First-principles data

Formula, Symmetry, Functional, Remark, Magnetic moment [μB per atom]
MnSn2, I4/mmm, r²SCAN, not the ground state, 1.29